Computed values

crystal; case; functional; remark; result
Zr(NMe2)4 adsorbed on bare monoclinic HfO2(-111); undissociated, 0.76 molecules/nm²; ωB97M-V//r2SCAN+rVV10; not checked against measurements; E_slab+ads − E_slab − E_ads,free -4.21 eV
SiCl4 on α-SiO2(0001) (quartz) with 9.7 F/nm²; undissociated, 0.70 molecules/nm²; RPBE-D3//r2SCAN+rVV10; not checked against measurements; E_slab+ads − E_slab − E_ads,free -0.25 eV
SiHMe3 adsorbed on Si(110), with one H on each top Si atom; coverage 0.80 per nm², intact; RPBE-D3//r2SCAN+rVV10; not checked against measurements; E_slab+ads − E_slab − E_ads,free -0.29 eV
SiCl2 adsorbed on amorphous Al2O3 with 7.2 OH per nm²; coverage 0.90 per nm², intact; RPBE-D3//r2SCAN+rVV10; "not checked against measurements; one small patch, and a learned potential made the glass; the surface is metastable, as it has a lower form; at best metastable, as a reacted form is lower in r2SCAN+rVV10; a bond of the surface opens"; E_slab+ads − E_slab − E_ads,free -1.54 eV
adsorbed cyclo-C(CH2CH3)CH2CH2CH2CH on the (0001) surface of ruthenium; -; RPBE//rev-vdW-DF2; the same calculation in rev-vdW-DF2 missed its lab check; "chemisorption or physisorption energy (negative if bound) 0.24 eV; E_f (vs. CH4(g), H2(g)) 7.03 eV"